Computed values

orthorhombic Sn2Ge3C(100) surface (space group #44), 9.7 Å film; DFT-LDA; VBM depth below vacuum 4.55 eV
tetragonal NaBTiO4(100) surface (space group #82), 12.3 Å film; HSE06 hybrid DFT; VBM depth below vacuum 5.99 eV
triclinic vanadium(IV) oxide(100) surface (space group #2), 13.8 Å film; HSEsol (remark: doubtful: this k-mesh is coarse for a metal); VBM depth below vacuum 5.33 eV
KBH4 (space group P42/nmc), (100) surface, 11.6 Å film; PBEsol+D3(BJ); VBM depth below vacuum 6.35 eV